Formula; Space group; Case; Functional; Remark; Result
Au3GeSb; P-1; -; DFT-r2SCAN; doubtful; frequency of the lowest Γ-point optical mode (negative values denote imaginary frequencies) 24.22 cm-1
Sr2AsI; R-3m; (11-20) surface, 13.7 Å film; PBEsol+D3; doubtful: it includes the strain energy of another functional's geometry; surface formation energy 0.81 J/m²